ordered Al0.75Ga0.25Te0.25Se0.5S0.25 in Pm, monoclinic; r2SCAN+D3(BJ); volumetric mass density: 3.768 g/cm3; mean distance to the closest neighbouring atom: 2.427 Å; cell length a: 6.532 Å; cell parameter along the b axis: 3.787 Å; lattice parameter c: 8.630 Å; β (conventional cell): 104.8 deg
MgCa2B2O6 in C2/m, monoclinic; DFT (PBEsol); volumetric mass density: 3.268 g/cm3; mean distance to the closest neighbouring atom: 1.629 Å; cell length a: 8.661 Å; cell parameter along the b axis: 5.052 Å; lattice parameter c: 5.862 Å; β (conventional cell): 118.4 deg
Y2B3C in Imm2, orthorhombic; r2SCAN meta-GGA; volumetric mass density: 5.420 g/cm3; mean distance to the closest neighbouring atom: 2.088 Å; cell length a: 3.167 Å; cell parameter along the b axis: 7.840 Å; lattice parameter c: 5.484 Å; average distance between B and its 3 nearest neighbours: 1.835 Å
Mg2Hf3Cu in P4/mmm; r2SCAN meta-GGA; volumetric mass density: 8.998 g/cm3; mean distance to the closest neighbouring atom: 2.925 Å; cell length a: 3.051 Å; lattice parameter c: 12.84 Å; mean first-shell distance ⟨R⟩ for the Hf site: 3.074 Å